O vacancy near the interface of an amorphous HfO2 layer on a WSe2 monolayer, at a depth of 3.5 Å in amorphous HfO2 from interface 2, 4-fold coordinated by Hf; r2SCAN+rVV10 (remark: one site in one model; one charge is only metastable; a lower structure may be missing; the same calculation in HSE06 missed its lab check); defect level (+2/0) above the valence band edge of monolayer WSe2 1.76 eV